Computed values

Within optB88-vdW//r2SCAN+rVV10, the reaction Mo(cht)(CO)3 → Mo(cht)(CO)3* (between the inhibitors; Mo(cht)(CO)3 = tricarbonyl(cycloheptatriene)molybdenum) at a full inhibitor layer of (dimethylamino)trimethylsilane (bound by SiMe3(NMe2) → SiC5H14N* + ½ H2; 2.0 per nm²) on bare (110) face of molybdenum (surface cell area 1.54 nm²) (remark: not checked against measurements; the inhibitors move aside, over an unknown barrier; the top may be a constrained point on the way into the layer) is found to have an apparent activation energy relative to the separated reactants of -0.18 eV and an activation energy E_a referenced to the adsorbed state of 0.56 eV.